Calculated properties

1. CsInTe2 in I-4m2, no. 119: PBEsol Debye temperature from elastic constants 148.9 K
2. FrPtF6 in R-3m, no. 166: HSE06 (remark: doubtful: the cell isn't fully relaxed) calculated Eg 0.00 eV
3. ordered In0.4Al0.6P in I-4m2, no. 119: LDA ΔEf -0.46 eV atom⁻¹
4. K3LuBr6 in R3: r2SCAN static dielectric constant 5.5